InGaZnO4 (space group R3m) doped with 1.4×10²¹ cm⁻³ Nb on 11.1% of the Zn sites, periodically doped crystal, Ga and Zn segregated by layer, neutral dopants, cell held at the pristine r2SCAN size and shape, no spin-orbit interaction | TASK on r2SCAN geometries (remark: not checked against measurements) | Nb share of the CB edge 0.6 % | Ec(minority spin) − Ec(majority spin) 0.057 eV